Calculated properties

According to ωB97X-D3(BJ), the gas-phase ligand exchange Ir(acac)(cod) + Al(CH3)2Cl → Ir(cod)Cl + Al(acac)(CH3)2 (acac: acetylacetonate, cod: 1,5-cyclooctadiene) has a S(TS) − ΣS(isolated starting reactants) at 298 K and 1 bar for step 2 of 2 on the singlet path of -209.1 J/(mol K) and a ΔE_ZPE (separated reactants → transition state of singlet step 2 of 2) of 5.3 kJ mol⁻¹.
According to ωB97X-D3(BJ), the reaction of RhF₆ with HCl to form RhClF₅ and HF in the gas phase has a transition-state entropy at 298 K and 1 bar (relative to the separated reactants, quartet path, step 2 of 2) of -98.4 J/(mol K) and a zero-point contribution to the transition-state enthalpy (relative to the separated reactants, quartet path, step 2 of 2) of 7.1 kJ/mol.
According to ωB97X-D3(BJ), the gas-phase silylation Ni(dmap)2 + SiH2Cl2 → Ni(SiHCl2)(dmap) + Hdmap (Hdmap: 1-dimethylamino-2-propanol, dmap: 1-dimethylamino-2-propoxide) has a TS entropy for step 2 of 2 at 298 K and 1 bar relative to the separated reactants, triplet path of -168.6 J/(mol K) and a zero-point term in the enthalpy of activation of step 2 of 2 on the triplet pathway, referenced to separated reactants of 8.1 kJ mol⁻¹.
According to ωB97X-D3(BJ), the gas-phase addition MoO2(acac)2 + BH3 → MoH(O)(BH2O)(acac)2 (acac: acetylacetonate) has a S(TS) − ΣS(isolated starting reactants) at 298 K and 1 bar for step 1 of 2 on the singlet path of -147.1 J/(mol K) and a ΔE_ZPE (separated reactants → transition state of singlet step 1 of 2) of 11.9 kJ mol⁻¹.
According to ωB97X-D3(BJ), the vapor-phase ligand metathesis of RhCl₃ with GeH₄ giving RhHCl₂ and GeH₃Cl (remark: a ground state's spin is unsure) has a S(TS) − ΣS(isolated starting reactants) at 298 K and 1 bar for step 2 of 2 on the singlet path of -149.8 J/(mol K) and a ΔE_ZPE (separated reactants → transition state of singlet step 2 of 2) of 7.9 kJ mol⁻¹.
At the ωB97X-D3(BJ) level, the reaction of PtF₆ with CH₃CH₂OH to form Pt(CH₃CH₂O)F₅ and HF in the gas phase shows a TS entropy for step 2 of 2 at 298 K and 1 bar relative to the separated reactants, triplet path of -123.8 J/(mol K) and a zero-point term in the enthalpy of activation of step 2 of 2 on the triplet pathway, referenced to separated reactants of -9.4 kJ mol⁻¹.
According to ωB97X-D3(BJ), the gas-phase ligand exchange Ru(CH3)Cp(CO)2 + GeH4 → RuHCp(CO)2 + GeH3CH3 has a S(TS) − ΣS(isolated starting reactants) at 298 K and 1 bar for step 2 of 2 on the singlet path of -153.0 J/(mol K) and a ΔE_ZPE (separated reactants → transition state of singlet step 2 of 2) of 4.3 kJ mol⁻¹.
At the ωB97X-D3(BJ) level, the oxidative addition RuCl₂(CO)₂(g) + HI(g) → RuHCl₂I(CO)₂(g) shows a S(TS) − ΣS(isolated starting reactants) at 298 K and 1 bar for step 1 of 2 on the singlet path of -133.9 J/(mol K) and a ΔE_ZPE (separated reactants → transition state of singlet step 1 of 2) of 0.1 kJ mol⁻¹.